First-principles data

Crystal, Symmetry, System, Theory, Remark, Result
bare Mo(110), -, "MoO2Cl2 adsorbed on a full inhibitor layer of butanal (bound by butanal → C4H7O* + ½ H2; 5.9 per nm²), less one molecule per cell,, 1.54 nm² cell", transition-state theory on r2SCAN+rVV10, "not checked against measurements; the adsorbed precursor is ionized, so this holds only at about one per cell; with estimated vibrations", Arrhenius activation energy of molecular desorption at 400 °C 0.67 eV; log10 of the prefactor of molecular desorption in s⁻¹ at 400 °C 16.4; common logarithm of k_des in s⁻¹ for the molecularly adsorbed species leaving intact at 250 °C 9.9; common logarithm of k_des in s⁻¹ for the molecularly adsorbed species leaving intact at 400 °C 11.4; common logarithm of k_des in s⁻¹ for the molecularly adsorbed species leaving intact at 550 °C 12.3
Si(111) surface with each topmost Si atom bonded to one H atom, -, "etch step (*Si)SiF3 + HF(g) + H2O(g) → *SiH + H2O(g) + SiF4(g) (HF breaking the last Si-Si back bond, with H2O as the proton's relay), 1.15 nm² surface cell", r2SCAN+rVV10, -, TS imaginary frequency (lower bound) 241 cm⁻¹
isolated neutral Ge–Hf atom pair, -, "lowest state found, head-on (180° c.m. scattering), c.m. energies", scalar-relativistic PBE0, not checked against measurements, distance of closest approach r0 at E = 300 eV 0.885 Å; distance of closest approach r0 at E = 1000 eV 0.661 Å; distance of closest approach r0 at E = 3000 eV 0.4853 Å
gas-phase dissociation MoCpH(CO)⁺ → MoCp(CO) + H⁺, -, -, ωB97M-V//ωB97X-D3(BJ), not checked against measurements; a ground state's spin is unsure, D(0 K) 9.55 eV
uncovered (111) face of copper, -, "surface Cu atom (bonded to 9 Cu, and to O of the adsorbate; 0.1 Å above the adsorbate-free surface's top heavy atom) beside intact adsorbed iPrOH, adsorbate coverage of 1.14 per nm²", RPBE ΔSCF on r2SCAN+rVV10 geometries, -, "Cu 2p3/2 BE (vs. EF, one-point calibration to experiment) 932.43 eV; binding energy offset of the copper 2p3/2 photoemission peak from the substrate's own peak -0.38 eV"
V_O + 2 F near the a-HfO2/a-In2O3 interface, -, 2.4 Å into the a-In2O3 from interface 1, HSE, one site in one model; a lower structure may be missing; not checked against measurements, "Eb (positive = bound) vs. 2 isolated interstitial F atoms 5.8 Å into a-In2O3, EF at the VBM of a-In2O3 -3.76 eV; BE (positive if bound) vs. 2 separate interstitial F 5.8 Å into a-In2O3, EF at the a-In2O3 gap centre 0.32 eV; dissociation energy into 2 separate interstitial F atoms 5.8 Å into amorphous In2O3 (positive if bound), Fermi level at the conduction band minimum of amorphous In2O3 1.54 eV"
clean (0001) facet of Ru, -, "(ethylcyclopentadienyl)(pyrrolyl)ruthenium adsorbed on a full inhibitor layer of acetylacetone (enol) (bound by Hacac → C5H7O2* + ½ H2; 2.5 per nm²), less one molecule per cell,, 1.57 nm² supercell", transition-state theory on r2SCAN+rVV10, not checked against measurements; with estimated vibrations, Arrhenius activation energy of molecular desorption at 250 °C 1.43 eV; log10 of the prefactor of molecular desorption in s⁻¹ at 250 °C 18.1; common logarithm of k_des in s⁻¹ for the molecularly adsorbed species leaving intact at 150 °C 1.1; common logarithm of k_des in s⁻¹ for the molecularly adsorbed species leaving intact at 250 °C 4.3; common logarithm of k_des in s⁻¹ for the molecularly adsorbed species leaving intact at 350 °C 6.5
amorphous form of InGaZnO4, -, "Zn atom (bonded to 5 O; to 4 O without the defect; 3.47 Å from the defect) at interstitial H (charge -1; as H on metal; nearest metals Ga at 1.7 Å, Zn at 1.8 Å, Ga at 2.9 Å, Zn at 2.9 Å and Ga at 3.2 Å)", LAK on r2SCAN geometries, such values missed their lab check; a learned potential made the glass; usually not the lowest form at this charge, C_Q (e²qQ/h) of ⁶⁷Zn 26.9 MHz
F atom loss from gaseous SiOF2 to form SiOF, -, -, PBE0-D3(BJ)//ωB97X-D3(BJ), not checked against measurements, dissociation energy at 0 K 5.96 eV
Ni_1 on bare monoclinic HfO2(-111), -, unreacted adsorbed state, GGA-PBEsol, the same calculation in r2SCAN+rVV10 missed its lab check; rests on an intact structure that is metastable against reacting with the surface, energy released on adsorbing a free atom from vacuum (positive if exothermic) 2.40 eV
the gas-phase dissociation SiClBr2 → SiBr2 + Cl, -, -, B2GP-PLYP-D3(BJ)//ωB97X-D3(BJ), not checked against measurements, dissociation energy at 0 K 2.86 eV
amorphous SiO2 with 4.1 OH per 100 Å² of surface, -, "reaction O-H* + HfCpCl3 → O-Hf(C5H5)Cl2* + HCl (HfCpCl3 = trichloro(cyclopentadienyl)hafnium) at a full inhibitor layer of (dimethylamino)trimethylsilane (bound by SiMe3(NMe2) + H* → SiC3H9* + C2H7N; 2.8 per nm²), less one molecule per cell,, surface cell area 1.45 nm², p = 10 Pa", transition-state theory on optB88-vdW//r2SCAN+rVV10, not checked against measurements; one patch of a glass that a learned potential made; the slab has a lower form; with estimated vibrations, "log₁₀ of the net reaction rate per surface site (s⁻¹) at 150 °C, side reactions ignored 0.5; log₁₀ of the net reaction rate per surface site (s⁻¹) at 250 °C, side reactions ignored 0.1; log₁₀ of the net reaction rate per surface site (s⁻¹) at 350 °C, side reactions ignored -0.2"
surface reaction NH3_ads → NH2_ads + H_ads on Ir(111) with 7.8 × 10¹⁴ cm⁻² of preadsorbed NH, -, surface cell area 1.03 nm², harmonic transition-state theory on RPBE//rev-vdW-DF2, -, "log10 of the reverse rate constant in s⁻¹ at 300 °C, per site at unit coverages 5.9; log₁₀ of the reaction probability per gas-surface collision at 300 °C, without blocking by the layer -14.8"
beta-Si3N4, P6_3/m, "Cd_{Si} defect, net spin moment: 2 μB for charge 0, 1 μB for charge -1", DD-r2SCAN, the spin is unsure; such values missed their lab check, energy released on relaxing charge state 0 from the equilibrium geometry of charge state -1 to its own 0.69 eV; mean number of phonons emitted (Huang–Rhys factor) on relaxing in charge state 0 from the charge -1 geometry 12; effective vibrational energy ħΩ of the charge 0 state along the 0/-1 configuration coordinate 46 meV; energy released on relaxing charge state -1 from the equilibrium geometry of charge state 0 to its own 0.86 eV; mean number of phonons emitted (Huang–Rhys factor) on relaxing in charge state -1 from the charge 0 geometry 14; effective vibrational energy ħΩ of the charge -1 state along the 0/-1 configuration coordinate 52 meV
CdTe, F-43m, "under uniaxial tension along [111], all other stress components relaxed", r²SCAN, -, strain energy at 15% tensile strain 116.8 meV per atom; strain energy at 15.7% tensile strain 125.8 meV per atom; strain energy at 16.2% tensile strain 133.8 meV per atom; strain energy at 16.9% tensile strain 142.2 meV per atom; strain energy at 17.5% tensile strain 150.4 meV per atom
gas-phase ion-pair formation e⁻ + Ru(acac)(CO) → Ru(acac)⁻ + CO⁺ + e⁻, -, acac: acetylacetonato, ωB97M-V//ωB97X-D3(BJ), not checked against measurements, reaction threshold energy from thermochemistry at 0 K 15.92 eV
RhAl, Pm-3m, "randomly distributed Ru_Rh substitutional defects, 6.1 defects per 100 lattice sites, i.e. 12% of the Rh sublattice", GGA-PBEsol, -, "atomic RMSD from ideal lattice sites 0.02 Å; largest principal strain against the perfect crystal at equal volume (in any cell, uncertain by up to 2 points) 0.1 %"
[RuF4(OH)2]2- in aqueous media, -, "six-coordinate octahedral, total spin 1", ωB97M-V/SMD//B3LYP-D4 with 12 explicit outer waters, -, net IAO charge on the outer-sphere waters -0.52 e
gas-phase reaction Zn(tBu)Cl → ZnHCl + Me2C=CH2, -, -, transition-state theory on CCSD(T)//PBE0-D3(BJ), not checked against measurements, base-10 logarithm of the high-pressure limiting rate constant (in s⁻¹) at 200 °C -10.8; base-10 logarithm of the high-pressure limiting rate constant (in s⁻¹) at 300 °C -6.4; base-10 logarithm of the high-pressure limiting rate constant (in s⁻¹) at 400 °C -3.4
amorphous In-Ga-Zn oxide (In:Ga:Zn = 4:1:1), -, "O atom (bonded to 4 In; 3.88 Å from the defect) at interstitial H (charge -1; as a hydroxyl; nearest metals Ga at 2.5 Å, Zn at 2.7 Å, In at 2.7 Å, Zn at 3.1 Å and In at 3.2 Å)", HSE06 on r2SCAN geometries, "such values missed their lab check; a learned potential made the glass; it may ionize in a larger cell; metals trap two of the electrons, and in HSE06 such forms are almost never as stable as charge +1", C_Q (e²qQ/h) of ¹⁷O 3.17 MHz
"Si0.5Ge0.5(100)-(2×1), with one H on each dimer atom", -, "etch step (*Ge)2SiH2 + H(g) → (*Ge)SiH3 + *Ge• (H• breaking the Si-Ge back bond, from the Si side; once the site has reacted with 1 H2), at a site where one Si atom starts bonded to H at 1.49, H at 1.49, Ge at 2.38, Ge at 2.38 Å, 1.22 nm² cell", HSE06-D3(BJ)//r2SCAN+rVV10, not checked against measurements; one random arrangement of the alloy, ΔE_rxn (separated reactants → product) -1.16 eV
clean (110) facet of W, -, "reaction HfCp(NMe2)3 → Hf(C5H5)(NMe2)2* + NMe2* (HfCp(NMe2)3 = (cyclopentadienyl)tris(dimethylamido)hafnium) at a full inhibitor layer of octylphosphonic acid (bound by OctPO3H2 → PC8H18O3* + ½ H2; 5.4 per nm²), less one molecule per cell,, surface cell area 1.48 nm², p = 10 Pa", transition-state theory on r2SCAN+rVV10, "not checked against measurements; a surface atom is drawn up, over an unknown barrier; from a constrained structure, not a true saddle; the inhibitors move aside, over an unknown barrier; the reference layer relaxed to a lower form; with estimated vibrations", "log10 A (s⁻¹), reaction from the adsorbed state, 250 °C 8.2; log k (base 10, k in s⁻¹) for the surface reaction from the adsorbed state at 250 °C -81.3"
polar orthorhombic (Pca21) Hf0.5Zr0.5O2 with La on 6.25% of the cation sites and compensating vacancies on 1.56% of the O sites, -, "(001) epitaxial film, biaxial strain of +1%, alloy modelled by one Hf15Zr15La2O63 SQS, spatially uniform switching where the spacer layers turn polar and the polar layers turn into spacers", GGA-PBEsol, not checked against measurements, "ferroelectric switching energy barrier 29.8 meV per formula unit; ΔE(reversed − initial), same dopant site occupancy 18.4 meV per formula unit; half of the polarisation reversal 2P_s along the c-axis 39.5 μC cm⁻²"
aqueous cleavage of the Si-O bond of SiF3-OB(OH)3⁻ (a cluster model of borosilicate glass) by water (helped by H3PO4), -, "3 extra explicit H2O, [etchant] = 1 M, associative pathway", ωB97M-V/SMD//B3LYP-D4, this method missed its lab check, "Gibbs free energy of the reactant complex relative to the separated reactants at 25 °C 0.6 kJ/mol; activation free energy from the separated reactants to the first transition state (Si–O bond formation) at 25 °C 20.4 kJ/mol; ΔG for forming the first intermediate, an adduct, from the separate reactants at 25 °C 9.0 kJ/mol; relative Gibbs energy of TS2 (hydrogen transfer, 25 °C, separated reactants as zero) 24.6 kJ/mol; G_rel of intermediate 2 (adduct, 25 °C, reference: reactants at infinite separation) -2.7 kJ/mol; ΔG(TS3, H transfer) vs. separated reactants at 25 °C 9.4 kJ/mol"